Within r2SCAN, an In atom (neighbours O at 2.09, 2.09, 2.10 and 2.24 Å; nearest metal Ga at 3.09 Å; 1.73 Å from the defect) at an O vacancy (charge +1; the missing O was bonded to 1 In and 2 Ga; nearest metals In at 1.7 Å, Ga at 1.8 Å, Ga at 2.3 Å, Ga at 3.2 Å and Ga at 3.6 Å) in InGaZnO4 (amorphous, low density, 4.75 g/cm³) (remark: not checked against measurements; a learned potential made the glass; this method's Ga and In couplings were 30 to 70% too small in two measured radicals; the isotropic part lacks core polarization; this form is never the stable one in HSE06) is found to have an isotropic hyperfine interaction with the indium-115 nucleus of 1666 MHz, a principal ¹¹⁵In hyperfine coupling constant of least magnitude of 1616 MHz, a second-strongest principal hyperfine coupling to the indium-115 nucleus of 1620 MHz and a principal value of A(¹¹⁵In) with the largest magnitude of 1761 MHz.
An In atom (neighbours O at 2.12, 2.12, 2.13, 2.19 and 2.27 Å; nearest metal In at 3.10 Å; 4.94 Å from the defect) at an O vacancy (charge +1; the missing O was bonded to 2 In, 1 Ga and 1 Zn; nearest metals Ga at 1.9 Å, In at 2.4 Å, In at 2.5 Å, Zn at 2.5 Å and In at 3.6 Å) in a-InGaZnO (In:Ga:Zn = 3:1:1) was studied in LAK on r2SCAN geometries (remark: not checked against measurements; a learned potential made the glass; it may ionize in a larger cell; the isotropic part lacks core polarization; this form is never the stable one in HSE06), where its isotropic hyperfine interaction with the indium-115 nucleus equals 234 MHz, its principal ¹¹⁵In hyperfine coupling constant of least magnitude equals 231 MHz, its second-strongest principal hyperfine coupling to the indium-115 nucleus equals 231 MHz and its principal value of A(¹¹⁵In) with the largest magnitude equals 239 MHz.
Within r2SCAN, an In atom (neighbours O at 2.14, 2.14, 2.16, 2.25 and 2.31 Å; nearest metal In at 3.29 Å; 4.64 Å from the defect) at an O vacancy (charge +1; the missing O was bonded to 1 In, 1 Ga and 2 Zn; nearest metals Ga at 1.6 Å, In at 2.1 Å, Zn at 2.2 Å, Zn at 2.9 Å and Zn at 2.9 Å) in amorphous In-Ga-Zn oxide (In:Ga:Zn = 5:1:6) (remark: not checked against measurements; a learned potential made the glass; it may ionize in a larger cell; this method's Ga and In couplings were 30 to 70% too small in two measured radicals; the isotropic part lacks core polarization; this form is never the stable one in HSE06) is found to have an isotropic hyperfine interaction with the indium-115 nucleus of 47.5 MHz, a principal ¹¹⁵In hyperfine coupling constant of least magnitude of 46.4 MHz, a second-strongest principal hyperfine coupling to the indium-115 nucleus of 46.8 MHz and a principal value of A(¹¹⁵In) with the largest magnitude of 49.3 MHz.
Within HSE06 on r2SCAN geometries, an In atom (neighbours O at 2.13, 2.17, 2.23, 2.25, 2.27 and 2.29 Å; nearest metal Ga at 3.16 Å; 5.07 Å from the defect) at an O vacancy (charge +1; the missing O was bonded to 1 In, 2 Ga and 1 Zn; nearest metals In at 2.0 Å, Ga at 2.0 Å, Zn at 2.5 Å, Ga at 2.5 Å and Ga at 3.5 Å) in a-InGaZnO (In:Ga:Zn = 3:2:1) (remark: not checked against measurements; a learned potential made the glass; this method's Ga and In couplings were 30 to 70% too small in two measured radicals; the isotropic part lacks core polarization; this form is never the stable one in HSE06) is found to have an isotropic hyperfine interaction with the indium-115 nucleus of 30.5 MHz, a principal ¹¹⁵In hyperfine coupling constant of least magnitude of 29.4 MHz, a second-strongest principal hyperfine coupling to the indium-115 nucleus of 29.7 MHz and a principal value of A(¹¹⁵In) with the largest magnitude of 32.5 MHz.
Within r2SCAN, an In atom (neighbours O at 2.05, 2.09, 2.14 and 2.21 Å; nearest metal In at 3.06 Å; 2.27 Å from the defect) at an O vacancy (charge +1; the missing O was bonded to 2 In and 2 Zn; nearest metals Zn at 2.0 Å, In at 2.1 Å, In at 2.3 Å, Zn at 2.5 Å and In at 3.2 Å) in a-InGaZnO (In:Ga:Zn = 1:1:2) (remark: not checked against measurements; a learned potential made the glass; this method's Ga and In couplings were 30 to 70% too small in two measured radicals; the isotropic part lacks core polarization; this form is never the stable one in HSE06) is found to have an isotropic hyperfine interaction with the indium-115 nucleus of 728 MHz, a principal ¹¹⁵In hyperfine coupling constant of least magnitude of 711 MHz, a second-strongest principal hyperfine coupling to the indium-115 nucleus of 716 MHz and a principal value of A(¹¹⁵In) with the largest magnitude of 758 MHz.
An In atom (neighbours O at 2.14, 2.15, 2.26 and 2.26 Å; H at 2.23 Å; nearest metal Zn at 3.02 Å; 1.71 Å from the defect) with the most spin in its sphere at an O vacancy holding one H (charge 0; as H on metal; the missing O was bonded to 2 In, 1 Ga and 1 Zn; nearest metals In at 1.7 Å, Zn at 1.9 Å, Ga at 2.5 Å, In at 2.7 Å and Zn at 3.9 Å) in a-InGaZnO (In:Ga:Zn = 1:2:1) was studied in r2SCAN (remark: not checked against measurements; a learned potential made the glass; this method's Ga and In couplings were 30 to 70% too small in two measured radicals; the isotropic part lacks core polarization; this form is never the stable one in HSE06), where its isotropic hyperfine interaction with the indium-115 nucleus equals 2946 MHz, its principal ¹¹⁵In hyperfine coupling constant of least magnitude equals 2881 MHz, its second-strongest principal hyperfine coupling to the indium-115 nucleus equals 2885 MHz and its principal value of A(¹¹⁵In) with the largest magnitude equals 3072 MHz.
An In atom (neighbours O at 2.09, 2.20, 2.24, 2.27 and 2.31 Å; nearest metal Zn at 2.96 Å; 1.83 Å from the defect) at an O vacancy holding one H (charge 0; as H on metal; the missing O was bonded to 2 In, 1 Ga and 1 Zn; nearest metals In at 1.7 Å, In at 1.8 Å, Ga at 2.5 Å, Zn at 2.6 Å and Zn at 3.2 Å) in a-InGaZnO (In:Ga:Zn = 2:1:3) was studied in r2SCAN (remark: not checked against measurements; a learned potential made the glass; this method's Ga and In couplings were 30 to 70% too small in two measured radicals; the isotropic part lacks core polarization; this form is never the stable one in HSE06), where its isotropic hyperfine interaction with the indium-115 nucleus equals 1415 MHz, its principal ¹¹⁵In hyperfine coupling constant of least magnitude equals 1352 MHz, its second-strongest principal hyperfine coupling to the indium-115 nucleus equals 1357 MHz and its principal value of A(¹¹⁵In) with the largest magnitude equals 1537 MHz.